First-principles data

tetragonal La$_{3}$Zn$_{2}$Al [P4/mmm]; hybrid DFT (HSE06); calculated bandgap 0.00 eV
hexagonal ScIrSn(10$\bar{1}$0) [P$\bar{6}$2m], thickness t = 6.5 Å; BEEF-vdW; calculated bandgap 0.00 eV
rhombohedral Mg$_{3}$Ni$_{2}$In$_{2}$(11$\bar{2}$0) [R$\bar{3}$m], thickness t = 11.2 Å; hybrid DFT (HSE06); calculated bandgap 0.00 eV
YSc2ZrSb2 [I4mm], (100) surface, 6.2 Å film; hybrid DFT (HSE06); calculated bandgap 0.00 eV
orthorhombic Ge$_{2}$STe [Pmc2$_{1}$]; HISS; calculated bandgap 1.16 eV
orthorhombic V$_{2}$MoB$_{4}$(100) [Immm], thickness t = 7.5 Å; OFR2; calculated bandgap 0.00 eV
ZnAlNO [Pca21], (100) surface, 5.5 Å film; HSEsol; calculated bandgap 3.27 eV
orthorhombic NbAu$_{2}$(001) [Cmcm], thickness t = 4.8 Å; PBEsol+DMFT; calculated bandgap 0.00 eV